DFT results

[r2SCAN-D4//ωB97X-D3(BJ)] gaseous SeCl(NiPr2), name: chloro(diisopropylamido)selenium (remark: not checked against measurements; the ion is at best metastable): adiabatic ionization potential = 7.61 eV
[r2SCAN+rVV10] hydroxylated monoclinic HfO2(-111), with 2.3 terminal OH and 2.3 bridging OH per nm², reaction O-SiH2(NHtBu)* + H2O → O-SiH2(OH)* + tBuNH2 (co-reactant's ligand exchange; following O-H* + SiH2(NHtBu)2 → O-SiH2(NHtBu)* + tBuNH2; the grafted Si is bonded to two O of the surface), 1.31 nm² cell: transition-state interatomic distance of the H–N bond made in the reaction = 1.84 Å, transition-state interatomic distance of the Si–O bond made in the reaction = 1.95 Å, TS bond length of the O–H bond that is cleaved = 0.99 Å, TS bond length of the Hf–N bond that is cleaved = 2.22 Å, TS bond length of the Si–N bond that is cleaved = 2.65 Å, lower bound on the size of the imaginary frequency along the reaction coordinate at the TS = 193 cm^-1
[harmonic transition-state theory on RPBE//rev-vdW-DF2] CH3N(CH)CH2* dissociation into CH3NCH2* and CH* on Pt(111): log10(k_1/s⁻¹), forward step, T = 200 °C = -3.1, log10(k_1/s⁻¹), forward step, T = 300 °C = -0.3, log10(k_1/s⁻¹), forward step, T = 400 °C = 1.6, log10 of the reverse reaction rate per site in s⁻¹ at unit coverages and 300 °C = 1.7
[LAK ΔSCF on r2SCAN geometries] amorphous In-Ga-O with In:Ga = 1:2, O atom (neighbours Ga at 1.79 Å (which has 4 O), Ga at 1.87 Å (4 O), Ga at 2.08 Å (5 O)), defect-free quenched configuration #4 (remark: not checked against measurements; a learned potential made the glass): E_B(O 1s) − ⟨E_B(O 1s, defect-free film)⟩ = -0.37 eV
[RPBE//rev-vdW-DF2] dissociation of adsorbed NHNH into adsorbed NHN and H on Ir(100) (remark: not checked against measurements): reaction energy for separately adsorbed reactants and products = 0.12 eV
[HSE06 on r2SCAN+rVV10 geometries] antipolar orthorhombic (Pbca) Hf0.75Zr0.25O2 with Al on 12.5% of the cation sites and compensating vacancies on 3.12% of the O sites, stress-free, one quasi-random Hf21Zr7Al4O62 cell (remark: not checked against measurements): HOMO energy relative to the polar Pca2_1 phase, anion-aligned = -0.05 eV, conduction band minimum relative to that of the polar Pca21 phase (aligned at the anions) = 0.03 eV
[DD-RSH-CAM] tetragonal perovskite barium titanium oxide, silver interstitial defect (remark: the perfect host is probably unstable at 0 K; a lower state may be missing; this method missed its lab check on levels): emission linewidth at 300 K for hole capture by the +1 charge state = 0.66 eV
[HSE06 on r2SCAN+rVV10 geometries] ZrO2:Ti (12.5 cat%) in the monoclinic P21/c phase, Zr28Ti4O64 SQS supercell, one configuration, matched to the polar phase's (111) plane at 0% biaxial strain, own lowest-energy orientation (remark: not checked against measurements; the monoclinic phase is strongly distorted): energy of the highest filled state with respect to the polar Pca2_1 film's, with the anions as the alignment reference = -0.15 eV, lowest unoccupied level relative to that of the polar Pca21 film, aligned at the anions = 0.11 eV